Crystal	Symmetry	Case	Functional	Remark	Highest phonon wavenumber at q = 0 (without LO–TO splitting) [cm-1]
AlCu₆Ir	P4/mmm	-	PBEsol	without LO-TO splitting	301
AgCl₆KSn	P312	-	r2SCAN	without LO-TO splitting	297
CeScSi	I4/mmm	(001)-plane biaxial strain: -1%	PBEsol	without LO-TO splitting	280
GaSbSe₄	P4̄2c	-	optB88-vdW	without LO-TO splitting	272
CuLaMg₂P₃	P6₃/mmc	-	PET-MAD-S 1.6 (machine-learned potential)	without LO-TO splitting	391
n = 2 Ruddlesden–Popper O₇Sr₃Ti₂	-	(001)-plane biaxial strain: +1.6%	r2SCAN+D3(BJ)-ATM	without LO-TO splitting	712
AuCuRb₂Te₂	C2/m	-	HSE06	without LO-TO splitting	260
YSc4AlN6	Pmmm	-	PBEsol	without LO-TO splitting	676
In₂SY₂	R3̄m	+2% biaxial strain in (0001), no Poisson relaxation	r2SCAN	without LO-TO splitting	299
CuTi₃	Pm3̄n	-	EAM (force field)	without LO-TO splitting	439
Nb₃W₅	Im3̄m	-	PBEsol	without LO-TO splitting	266
MnOsAl	P4/nmm	+2% uniaxial strain along [100]	r2SCAN	without LO-TO splitting	391